Computed values

## MnNi₂Ga₃ (space group No. 123), (110) slab, 7.7 Å film
r2SCAN results
electron work function: 4.7 eV

## Sr₂CuSi (space group No. 160), (11-20) slab, 8.3 Å film
PBEsol results
electron work function: 2.9 eV

## LaPdCd (space group No. 189), (10-10) slab, 13.2 Å film
r2SCAN+D3(BJ)-ATM+SOC results
electron work function: 2.9 eV

## InSn2Te3 (space group P-3m1), (11-20) surface, 6.6 Å film
HSE06 results
electron work function: 4.5 eV